Computed values

Within PBEsol, a (010)-oriented slab of Bi5Sb7 (~13 Å slab cut parallel to {11-20} of the hexagonal parent structure, with As occupying the outermost Sb sites) is found to have a mean nearest-neighbor separation of 2.853 Å, a geometric thickness (center to center of the outermost atoms) of 10.80 Å and a nearest-neighbour distance from a substitution site to the rest of the slab of 2.718 Å.

A (100)-oriented slab of Y2Ge3N4O3 (thickness ≈ 8 Å, indices referred to the ordered cell, Sb substituted for the outermost N) was studied in PBEsol, where its mean nearest-neighbor separation equals 1.963 Å, its geometric thickness (center to center of the outermost atoms) equals 8.529 Å and its nearest-neighbour distance from a substitution site to the rest of the slab equals 2.596 Å.

Within r2SCAN, the (11-20) surface of TaMoN2 [P-6m2] (5.7 Å film) is found to have a mean nearest-neighbor separation of 2.057 Å, a separation of the film's two opposite outermost atomic planes of 4.110 Å and a shortest interatomic contact of 1.992 Å.

Within r2SCAN, the (101) surface of Zr4CuAs [P4/mcc] (4.1 Å film) is found to have a mean nearest-neighbor separation of 2.710 Å, a separation of the film's two opposite outermost atomic planes of 2.891 Å and a shortest interatomic contact of 2.550 Å.

The (110) surface of Nb2MoCo [P4/mmm] (8.9 Å film) was studied in PBEsol, where its mean nearest-neighbor separation equals 2.570 Å, its separation of the film's two opposite outermost atomic planes equals 6.637 Å and its shortest interatomic contact equals 2.426 Å.

The (10-10) facet of Sc3Pt2Ag3 [P-62m] (18.8 Å thin film) was studied in r2SCAN, where its mean nearest-neighbor separation equals 2.737 Å, its separation of the film's two opposite outermost atomic planes equals 17.18 Å and its shortest interatomic contact equals 2.629 Å.

The (100) facet of Mo2CoNi [I4/mmm] (7.4 Å thin film) was studied in r2SCAN, where its mean nearest-neighbor separation equals 2.539 Å, its separation of the film's two opposite outermost atomic planes equals 5.495 Å and its shortest interatomic contact equals 2.509 Å.

Within r2SCAN, the (11-20) facet of Mo4GaGeC2 [P-6m2] (4.6 Å thin film) is found to have a mean nearest-neighbor separation of 2.185 Å, a separation of the film's two opposite outermost atomic planes of 3.359 Å and a shortest interatomic contact of 1.997 Å.

Within PBEsol, the (001) facet of GdNbO4 (gadolinium orthoniobate) [P2/c] (10.6 Å thin film) is found to have a mean nearest-neighbor separation of 1.945 Å, a separation of the film's two opposite outermost atomic planes of 9.955 Å and a shortest interatomic contact of 1.824 Å.

The (101) surface of Ti5Rh4Pt [P4/mmm] (5.7 Å film) was studied in r2SCAN, where its mean nearest-neighbor separation equals 2.536 Å, its separation of the film's two opposite outermost atomic planes equals 4.904 Å and its shortest interatomic contact equals 2.509 Å.

Within PBEsol, a (010)-oriented slab of Ga3Al2NP4 (thickness ≈ 8 Å, indices referred to the ordered cell, Sb substituted for the outermost P) is found to have a mean nearest-neighbor separation of 2.197 Å, a geometric thickness (center to center of the outermost atoms) of 7.277 Å and a nearest-neighbour distance from a substitution site to the rest of the slab of 2.552 Å.

Within HSE06, the (10-10) facet of CsVI3 [P63/mmc] (6.9 Å thin film) (remark: not the ground state) is found to have a mean nearest-neighbor separation of 3.064 Å, a separation of the film's two opposite outermost atomic planes of 4.502 Å and a shortest interatomic contact of 2.852 Å.

The (001) facet of Sr5Zn2 [C2/c] (8.1 Å thin film) was studied in r2SCAN, where its mean nearest-neighbor separation equals 3.200 Å, its separation of the film's two opposite outermost atomic planes equals 6.714 Å and its shortest interatomic contact equals 3.078 Å.

Within r2SCAN+D3(BJ), a sheet of In6TeS3Se2 [Cm] (1 layer) is found to have a mean nearest-neighbor separation of 2.582 Å, a geometric thickness (center to center of the outermost atoms) of 5.666 Å, an a-axis length of 3.997 Å and a lattice constant b of 20.65 Å.

A (110)-oriented slab of Pd2Au8Ag (thickness ≈ 8 Å, indices referred to the ordered cell, Ni substituted for the outermost Au) was studied in PBEsol, where its mean nearest-neighbor separation equals 2.657 Å, its geometric thickness (center to center of the outermost atoms) equals 6.487 Å and its nearest-neighbour distance from a substitution site to the rest of the slab equals 2.478 Å.

Within r2SCAN, the (11-20) facet of SrCuP [P-6m2] (10.1 Å thin film) is found to have a mean nearest-neighbor separation of 2.510 Å, a separation of the film's two opposite outermost atomic planes of 8.347 Å and a shortest interatomic contact of 2.215 Å.

The (10-10) facet of Sc3Cu3SiGe2 [P-62m] (5.6 Å thin film) was studied in r2SCAN, where its mean nearest-neighbor separation equals 2.552 Å, its separation of the film's two opposite outermost atomic planes equals 4.548 Å and its shortest interatomic contact equals 2.449 Å.

The (10-10) facet of HfPo [P63/mmc] (9.6 Å thin film) was studied in r2SCAN, where its mean nearest-neighbor separation equals 2.905 Å, its separation of the film's two opposite outermost atomic planes equals 8.353 Å and its shortest interatomic contact equals 2.842 Å.

Within r2SCAN, the (11-20) facet of Sc4RhAu2Ag [R-3m] (11.8 Å thin film) is found to have a mean nearest-neighbor separation of 2.762 Å, a separation of the film's two opposite outermost atomic planes of 9.638 Å and a shortest interatomic contact of 2.616 Å.

Within r2SCAN, the (11-20) surface of ZnMoN2 [P63mc] (7.2 Å film) is found to have a mean nearest-neighbor separation of 1.933 Å, a separation of the film's two opposite outermost atomic planes of 5.873 Å and a shortest interatomic contact of 1.827 Å.

The (11-20) facet of CaNbB4 [P6/mmm] (6.2 Å thin film) was studied in r2SCAN, where its mean nearest-neighbor separation equals 1.995 Å, its separation of the film's two opposite outermost atomic planes equals 5.650 Å and its shortest interatomic contact equals 1.666 Å.

Within PBEsol, a (11-20)-oriented slab of Sc4PdZnGa2 (approx. thickness: 9 Å, orientation: {110} (parent cubic basis), substitution: Sn for outermost Ga) is found to have a mean nearest-neighbor separation of 2.803 Å, a geometric thickness (center to center of the outermost atoms) of 7.965 Å and a nearest-neighbour distance from a substitution site to the rest of the slab of 2.891 Å.

The (10-10) surface of Sc2Zn2O5 [P-3m1] (5.5 Å film) was studied in r2SCAN, where its mean nearest-neighbor separation equals 1.958 Å, its separation of the film's two opposite outermost atomic planes equals 6.512 Å and its shortest interatomic contact equals 1.883 Å.

The (100) facet of CaMg5Ag2 [Immm] (9.0 Å thin film) was studied in r2SCAN, where its mean nearest-neighbor separation equals 2.860 Å, its separation of the film's two opposite outermost atomic planes equals 7.778 Å and its shortest interatomic contact equals 2.787 Å.

Within r2SCAN, the (11-20) surface of Mo2Ru5 [R-3m] (5.4 Å film) is found to have a mean nearest-neighbor separation of 2.552 Å, a separation of the film's two opposite outermost atomic planes of 3.733 Å and a shortest interatomic contact of 2.499 Å.

Within PBEsol, a (11-20) film of YCuP (about 8 Å thick (on the ordered crystal's own axes), with Co for the outermost Cu) is found to have a mean nearest-neighbor separation of 2.392 Å, a geometric thickness (center to center of the outermost atoms) of 5.839 Å and a nearest-neighbour distance from a substitution site to the rest of the slab of 2.134 Å.

Within r2SCAN, the (001) facet of θ-aluminium oxide [C2/m] (10.9 Å thin film) is found to have a mean nearest-neighbor separation of 1.760 Å, a separation of the film's two opposite outermost atomic planes of 9.851 Å and a shortest interatomic contact of 1.701 Å.

The (11-20) surface of NiCuAl3 [R3m] (4.2 Å film) was studied in r2SCAN, where its mean nearest-neighbor separation equals 2.459 Å, its separation of the film's two opposite outermost atomic planes equals 2.891 Å and its shortest interatomic contact equals 2.373 Å.

Within r2SCAN, the (110) facet of ScCuSnSe2Te [Cmcm] (11.3 Å thin film) is found to have a mean nearest-neighbor separation of 2.538 Å, a separation of the film's two opposite outermost atomic planes of 10.85 Å and a shortest interatomic contact of 2.326 Å.

The (101) facet of Pt4AgZn5 [P4/mmm] (8.4 Å thin film) was studied in r2SCAN, where its mean nearest-neighbor separation equals 2.586 Å, its separation of the film's two opposite outermost atomic planes equals 7.615 Å and its shortest interatomic contact equals 2.532 Å.

Within r2SCAN, the (10-10) facet of Y3Au5 [P-62m] (6.3 Å thin film) is found to have a mean nearest-neighbor separation of 2.880 Å, a separation of the film's two opposite outermost atomic planes of 4.565 Å and a shortest interatomic contact of 2.826 Å.

Within r2SCAN, the (100) facet of CoVO4 [Cmcm] (8.1 Å thin film) is found to have a mean nearest-neighbor separation of 1.735 Å, a separation of the film's two opposite outermost atomic planes of 7.826 Å and a shortest interatomic contact of 1.657 Å.